Computed values

crystal, space group, case, method, remark, result
Ti5Ni7, No. 164, "substitutional Pd on the Ni site (12-fold site), substitution level 1/21", r2SCAN+rVV10, -, DOS near E_F (about ±0.4 eV) 1.163 states/eV per atom
Na2Fe2OSe2 (100) surface, No. 139, 10.0 Å thick, PBEsol, -, magnetic moment 1.12 μB per atom
SnHgS2, No. 164, -, PBEsol, doubtful: the gap is so narrow that the bands may be crossed or inverted, theoretical electronic band gap 0.12 eV
MgPd4Sn2, No. 166, "substitutional Pt on the Pd site (5-fold site), substitution level 1/16", HSE06, -, DOS near E_F (about ±0.4 eV) 0.375 states/eV per atom
Ir2PdGa3, P4/mmm, "(110) surface, 4.1 Å film", PBEsol, -, surface energy 1.78 J m-2
In2AlP3, Pm, "Ge substituting for Al (site 2 of 2), 1 in 4", r2SCAN+D3(BJ)-ATM, -, substitutional energy 2.15 eV
RhPtSi, F-43m, "Au substituting for Pt, 1 in 8", SG4, -, substitutional energy 0.96 eV
Ta7Mo, No. 2, -, vdW-DF3-opt2, -, DOS near E_F (about ±0.4 eV) 1.201 states/eV per atom
CsPbCl2Br, No. 65, "substitutional Tl on the Pb site, substitution level 1/6", PBEsol, -, substitutional energy 1.17 eV
BaSrAu4, No. 191, "neutral Sr antisite on the Ba site, calculated in a cell of 24 atoms", HSE06, -, DOS near E_F (about ±0.4 eV) 0.285 states/eV per atom
Pt4Au (110) surface, No. 87, 13.3 Å thick, r²SCAN, -, vacuum work function 5.31 eV
TiIr2RhAl4, No. 166, -, PET-OMat-S (machine-learned potential), not the ground state, heat of formation -0.82 eV atom⁻¹
AlPS3Se, P1, -, r²SCAN, -, a 5.641 angstrom; b lattice parameter 5.745 angstrom; unit-cell parameter c 5.914 angstrom
ZnInPS (11-20) surface, No. 160, 16.0 Å thick, LDA, -, E_vac − E_CBM 4.39 eV
Y5PtAu4 (110) surface, No. 123, 5.0 Å thick, r²SCAN, -, vacuum work function 3.28 eV
Sc2N, I41/amd, "(001) surface, 7.1 Å film", PBEsol, -, surface energy 1.37 J m-2
HfTi3Ge2Si6, No. 5, "substitutional As on the Ge site (10-fold site), substitution level 1/6", PBEsol, -, DOS near E_F (about ±0.4 eV) 0.333 states/eV per atom
Mo3Co3Al2, No. 155, "substitutional Cu on the Al site, substitution level 1/8", N12, -, DOS near E_F (about ±0.4 eV) 0.937 states/eV per atom
TiAu, -, "(100)-cut slab, t ≈ 14 Å, outermost Au atoms replaced with Pt", PBEsol, -, average nearest-neighbor distance ⟨d_NN⟩ 2.715 angstrom; thickness between the outermost atoms 11.53 angstrom; nearest-neighbour distance from a substitution site to the rest of the slab 2.581 angstrom
Li2AgPSe4, No. 121, -, PBEsol, -, bulk modulus B 36 GPa
Sr2Fe2OSe2F2, No. 139, "neutral Fe interstitial, 36-atom simulation cell, with respect to the elemental phases", PBEsol, doubtful: the cell isn't fully relaxed, E_form 2.17 eV
WRh2Co, Ama2, "neutral Co-on-W antisite, 32-atom cell", r²SCAN, doubtful, M_tot per cell 14.34 μ_B
Fe4GaAl3, No. 47, "substitutional Mn on the Fe site (next to 6 Al and 2 Ga), substitution level 1/16", MACE-MPA-0 (machine-learned potential), -, substitutional energy 0.03 eV
Y3MgZnGa, Cm, -, r²SCAN, -, theoretical density 4.928 g/cm3; average nearest-neighbor distance ⟨d_NN⟩ 3.045 angstrom; average distance between Zn and its 14 nearest neighbours 3.382 angstrom; average distance between Mg and its 14 nearest neighbours 3.317 angstrom